Computed values

N occupying the oxygen site in a-In$_2$O$_3$, O position with first-shell In at 2.07, 2.08, 2.14 Å in the undefected host, E$_F$ at the CB minimum, (1/2)N$_2$ and (1/2)O$_2$ as energy references; HSE06 (relaxed in HSE06) (remark: a learned potential made the glass; not checked against measurements, and a related check on crystals missed; one site in one model); formation energy (charge +1) 5.07 eV; formation energy (charge 0) 4.59 eV; formation energy (charge -1) 4.59 eV